At the PBEsol on HSE06 geometries level, a vacancy–vacancy defect pair (v_Mg–v_Mg) in B1 magnesium oxide (charge -2, spin 1, about D2h symmetry, nucleus: Mg with 6 O at 2.04 to 2.16 Å, 2.11 Å from the atom with the most spin, mean of 4 alike) shows a quadrupole coupling eQVzz/h of ²⁵Mg of 3.33 MHz and a net spin on the atom (in its Voronoi cell) of -0.004 electrons.
According to PBEsol on HSE06 geometries, a Mg–vacancy defect pair (Mg_Si–v_O) in α-quartz silica (charge +1, spin 1/2, about C1 symmetry, nucleus: Mg with 3 O at 1.80 to 1.96 Å, part of the defect, 1.96 Å from the atom with the most spin) (remark: HSE06, which gave the structure, may spread the hole too far) has a quadrupole coupling eQVzz/h of ²⁵Mg of -31.8 MHz and a net spin on the atom (in its Voronoi cell) of -0.007 electrons.